Q: What does DFT-LDA give for the ruthenium zinc germanide RuZn2Ge (P6_3/mmc)?
A: The electronic DOS in a window of about ±0.2 eV centered on the Fermi energy is 0.491 states/eV per atom.